First-principles data

[DD-RSH-CAM] cubic SrTiO3 (Pm-3m), Rh on Sr's site (remark: less sure for a partly filled d or f shell; a charge may not be stable): (+/0) level relative to the valence band maximum = 2.81 eV, (+/0) level's depth below the conduction band minimum = 1.45 eV, (0/-) level relative to the valence band maximum = 2.86 eV, (0/-) level's depth below the conduction band minimum = 1.40 eV
[HSE06 on r2SCAN+rVV10 geometries] antipolar orthorhombic (Pbca) Hf0.5Zr0.5O2 with Er on 6.25% of the cation sites and compensating vacancies on 1.56% of the O sites, clamped to the polar phase's (111) plane at 0% biaxial strain, in its own lowest orientation, one quasi-random Hf15Zr15Er2O63 cell (remark: not checked against measurements; 4f levels left out): offset of the highest occupied level from that of the polar Pca2_1 film, aligned at the anions = -0.10 eV, anion-aligned conduction band edge, with the polar Pca21 film's conduction band edge as zero = 0.05 eV